First-principles data

At the rVV10 level, Zr4Cu4HgGe in Cmmm, orthorhombic shows a density of states within about 0.2 eV of the Fermi energy of 0.768 states/eV per atom.